Calculated properties

We ran r²SCAN+rVV10//rev-vdW-DF2 on cleavage of hydrogen from surface-bound CH3CH2CH3, with CH3CH2CH2 and H both staying adsorbed, on NiAl(100) terminated by aluminum (remark: not checked against measurements) and found that its reaction energy with each species adsorbed separately is -0.68 eV.

When the reaction Ru(acac)2(CO)2* → Ru(CH3C(O)CC(CH3)O)(acac)(CO)2* + H* on Al-terminated RuAl(100) (acac: acetylacetonate) is calculated with r²SCAN+rVV10//rev-vdW-DF2 (remark: this method puts whole depositions too far uphill; a bond is so stretched that an adsorbate may be little more than its pieces), the reaction energy with each species adsorbed separately is -0.21 eV.

When the reaction HCOOH* → HCO* + OH* on Ru(10-15) precovered with 1.8 acac per nm² (1.69 nm² cell, acac: acetylacetonate) is calculated with r²SCAN+rVV10//rev-vdW-DF2 (remark: not checked against measurements), the reaction energy with each species adsorbed separately is -0.97 eV.

We ran r²SCAN+rVV10//rev-vdW-DF2 on the Langmuir–Hinshelwood step H2O* + Cl* → HCl* + OH* on the (211) surface of Rh precovered with 5.6 Cl per nm² (supercell area of 1.07 nm²) (remark: not checked against measurements; the slab's lower magnetic state isn't used) and found that its reaction energy with each species adsorbed separately is 1.10 eV.

When the elementary reaction Al(CH3)3(ads) + ZrCl4(ads) → Al(CH3)3Cl(ads) + ZrCl3(ads) on the Al-terminated (110) surface of ZrAl3 (D0_23) is calculated with r²SCAN+rVV10//rev-vdW-DF2 (remark: this method puts whole depositions too far uphill), the reaction energy with each species adsorbed separately is 1.39 eV.

We ran HSE06-D3(BJ)//r²SCAN+rVV10 on the ligand transfer O* + SO2Cl2 → O-SO2Cl* + Cl*, which hands Cl to a top Sc atom (originally bonded to 5 O) on clean Sc2O3(111), bixbyite (D5_3) structure (1.67 nm² supercell) (remark: not checked against measurements; the ligand ends on another atom) and found that its E(product) − E(separated reactants) is -3.53 eV and its E_rxn at the lowest-energy site found, separated reactants → product is -3.82 eV.

We ran RPBE//rev-vdW-DF2 on the reaction Al(CH3)3* → Al(CH3)2* + CH3* on the Al/Rh termination of RhAl(110) precovered by CH2CHCH2 at 3.0 per nm² (supercell area of 1.01 nm²) (remark: this method puts whole depositions too far uphill) and found that its reaction energy with each species adsorbed separately is -0.72 eV.

When the reaction O-H* + O-Zr(NMe2)3* → (O)2Zr(NMe2)2* + HNMe2 (later ligand exchange; following O-H* + Zr(NMe2)4 → O-Zr(NMe2)3* + HNMe2; the grafted Zr is bonded to two O and one OH of the surface) on hydroxylated monoclinic HfO2(001), with 7.6 bridging OH per nm² (cell area 1.06 nm²) is calculated with RPBE//r²SCAN+rVV10 (remark: not checked against measurements), the reaction energy to the separated products is -0.65 eV, the ΔE to the adsorbed products (before desorption) is -0.76 eV and the energy change on desorption of the product molecule (adsorbed → gas) is 0.11 eV.

When the reaction Si-CH3 + CH3OH → Si-OCH3 + CH4 of one molecule with one Si-CH3 bond in organosilicate glass (SiCOH) with one methyl group to three Si (modelled as Si30C10O55H30) (at one 1.83 Å bond picked as typical, with the attacked Si bonded to O at 1.61, O at 1.62, O at 1.64 and C at 1.83 Å, and the leaving C to 3 H and 1 Si at angles of 110°, 111° and 112° to the bond) is calculated with PBE0-D3(BJ) on r²SCAN+rVV10 geometries (remark: the same calculation in r2SCAN+rVV10 missed its lab check on reaction energies; the glass is a bond-switching model), the final-state energy relative to the free reactant molecule and pristine glass (by-product in the gas phase, negative if exoergic) is -1.15 eV.

When the reaction H2* → 2 H* on Mo(321) precovered with 7.2 Cl per nm² (1.11 nm² cell) is calculated with r²SCAN+rVV10//rev-vdW-DF2 (remark: not checked against measurements), the reaction energy with each species adsorbed separately is -1.11 eV.

We ran r²SCAN+rVV10//rev-vdW-DF2 on the surface step CH2CHCO* + O* → CHCHCO* + OH* on the (111) face of nickel (remark: not checked against measurements) and found that its reaction energy with each species adsorbed separately is -0.16 eV.

When the reaction CH2CH(O)CCH* → CHCCH(CH)O* + H* on Ir(100) is calculated with rev-vdW-DF2 (remark: not checked against measurements), the reaction energy with each species adsorbed separately is -0.21 eV.

We ran rev-vdW-DF2 on the reaction Hf(MeCp)* → Hf(cyclo[C(CH2)CHCHCHCH])* + H* on Hf/N-terminated HfN(100) (remark: this method puts whole depositions too far uphill) and found that its reaction energy with each species adsorbed separately is -0.35 eV.

We ran r²SCAN+rVV10 on the ligand transfer F* + Al(C2H5)3 → C2H5* + AlF(C2H5)2, which hands C2H5 to a top In atom (originally bonded to 3 O and 3 F) on F-covered bixbyite In2O3(111) with 3.4 F atoms per nm² (1.78 nm² supercell) (remark: not checked against measurements) and found that its E_rxn, isolated reactants to isolated products is -0.19 eV, its ΔE_rxn (separated reactants → adsorbed products, before desorption) is -2.78 eV and its energy of the desorbed gaseous product relative to its adsorbed state is 2.59 eV.

We ran optB88-vdW//rev-vdW-DF2 on the reaction Mo(HN(CH3)2)(N(CH3)2)2(NH2)* → Mo(N(CH3)2)2(NH2)* + HN(CH3)2* on Mo/N-terminated β-Mo2N(001) (remark: this method puts whole depositions too far uphill) and found that its reaction energy with each species adsorbed separately is -0.44 eV.

When the reaction Cu(CH3CH(CH3)NC(CH3)NC(CH3)CH3)* → Cu* + CH3CH(CH3)NC(CH3)NC(CH3)CH3* on Al/Cu-terminated θ-CuAl2(101) is calculated with r²SCAN+rVV10//rev-vdW-DF2 (remark: this method puts whole depositions too far uphill), the reaction energy with each species adsorbed separately is -0.42 eV.

We ran optB88-vdW//rev-vdW-DF2 on formation of adsorbed HN(CH3)2 from Al(N(CH3)2)* and H*, leaving Al*, on the Al-terminated Ni2Al3(10-11) facet (remark: this method puts whole depositions too far uphill) and found that its reaction energy with each species adsorbed separately is 0.21 eV.

We ran rev-vdW-DF2 on r²SCAN+rVV10 geometries on the reaction Ta-O + CH3OH → Ta-OCH3 + H-O of one molecule with one Ta-O bond in Ta2O5 in non-crystalline form (for cleavage of one 1.9 Å bond selected for a low transition-state energy, where the attacked Ta has 6 O neighbors and the departing O has 2 Ta neighbors, with an Ta–O–Ta angle of 130°) (remark: the same calculation in r2SCAN+rVV10 missed its lab check on reaction energies; a learned potential made the glass; other bonds change too; the search is unsure in glasses with a metal; the attacked bond doesn't fully break) and found that its E(product) − E(empty glass) − E(free molecule) is -0.38 eV.

We ran PBE0-D3(BJ) on r²SCAN+rVV10 geometries on the reaction S-S + CH3OH → S-OCH3 + H-S of one molecule with one S-S bond in amorphous GeS2 (lowest found in a search over such bonds) (remark: the same calculation in r2SCAN+rVV10 missed its lab check on reaction energies; a learned potential made the glass) and found that its E(product) − E(empty glass) − E(free molecule) is 0.56 eV.

When the reaction Al(C2H5)2Cl* → Al(C2H5)2* + Cl* on Al/Cu-terminated η2-CuAl(001) (axes b < c < a) is calculated with rev-vdW-DF2 (remark: this method puts whole depositions too far uphill), the reaction energy with each species adsorbed separately is 0.16 eV.

When the reaction Co(tmeda)Cl2* → Co(CH3N(CH3)CH2CHN(CH3)CH3)Cl2* + H* on Si-terminated CoSi2(111) (tmeda: tetramethylethylenediamine) is calculated with RPBE//rev-vdW-DF2 (remark: this method puts whole depositions too far uphill; a bond is so stretched that an adsorbate may be little more than its pieces), the reaction energy with each species adsorbed separately is 0.11 eV.

We ran optB88-vdW//rev-vdW-DF2 on bond scission SiH3Cl* → SiH2Cl* + H* on Ru/Si-terminated CsCl-structure RuSi(110) bearing 3.1 coadsorbed PF3 per nm² (supercell area of 0.97 nm²) (remark: not checked against measurements; it may split as it lands) and found that its reaction energy with each species adsorbed separately is -0.21 eV.

When the reaction Sc(MeCp)3* + H* → Sc(MeCp)2* + MeCpH* on Sc/Si-terminated ScSi(010) (axes c < a < b) (MeCpH: 1-methylcyclopentadiene) is calculated with rev-vdW-DF2 (remark: this method puts whole depositions too far uphill; an adsorbed state has a lower form, perhaps behind a barrier), the reaction energy with each species adsorbed separately is -0.42 eV.

When the reaction SiH3CH3* → CH3* + SiH3* on the Ni/Si termination of NiSi(111) precovered by PF3 at 2.6 per nm² (supercell area of 1.16 nm²) is calculated with RPBE//rev-vdW-DF2 (remark: not checked against measurements), the reaction energy with each species adsorbed separately is -1.05 eV.